Formula	System	Method	Remark	Stable charge with the Fermi level at the VBM of amorphous ZrO2 [e]	Stable charge with the Fermi level at the CBM of amorphous ZrO2 [e]
O vacancy with added NH near the a-ZrO2/a-Al2O3 interface	within non-crystalline Al2O3, 0.1 Å from interface no. 1	r2SCAN	one site in one model; shallow levels aren't counted	2	0.00